Calculated properties

## rhombohedral AuCu5Cl6 (R3)
GFN1-xTB (tight binding) results
lowest optical phonon at the zone centre (negative if imaginary): 32.27 cm⁻¹